DFT results

| Compound | Space group | Theory | Energy above competing phases [meV/atom] | States at Fermi level [per eV per atom] |
|---|---|---|---|---|
| BeSnBi2 | P3m1 | r2SCAN+rVV10 | 38 | 0.10 |